{"compound": "orthorhombic intermetallic MgZrTa", "space_group": "No. 67", "method": "DFT (r2SCAN)", "density of states within about 0.2 eV of the Fermi energy [states/eV per atom]": 0.935, "G_VRH [GPa]": 33.62, "Hill-averaged Young's modulus [GPa]": 89.02, "Drude plasma energy ħω_p averaged over directions [eV]": 4.043, "ρ0λ averaged over transport directions [10⁻¹⁶ Ω m²]": 13.35, "Hill-averaged Poisson ratio": 0.324}
{"compound": "cubic C2P4Si", "space_group": "No. 224", "method": "MS0", "density of states within about 0.4 eV of the Fermi energy [states/eV per atom]": 0.540}
{"compound": "tetragonal intermetallic Ir2CuZn5", "space_group": "No. 139", "method": "DFT (r2SCAN)", "mean atomic volume [Å3/atom]": 13.3}
{"compound": "tetragonal rubidium chromium bromide (Rb2CrBr4)", "space_group": "No. 139", "method": "PET-OMat-S (machine-learned potential)", "E_f [eV/atom]": -1.42}
{"compound": "monoclinic gallium aluminum arsenide (GaAl4As5)", "space_group": "No. 8", "method": "r²SCAN+D4+SOC", "remark": "doubtful: it includes the strain energy of another functional's geometry", "E_f [eV/atom]": -0.58}
{"compound": "rhombohedral Al3As2In2Sb3", "space_group": "No. 160", "system": "-4.5% equibiaxial strain in (0001)", "method": "r²SCANh", "calculated Eg (direct) [eV]": 1.103}
{"compound": "monoclinic K3Rh3SeTe5", "space_group": "No. 8", "method": "hybrid DFT (HSE06)", "average distance from Se to its 3 nearest neighbors [angstrom]": 2.596, "average distance from Te to its 3 nearest neighbors [angstrom]": 2.672}
{"compound": "In2Al5P7", "space_group": "I-4m2", "method": "PET-OMat-S+D3(BJ) (machine-learned potential)", "B0 [GPa]": 81}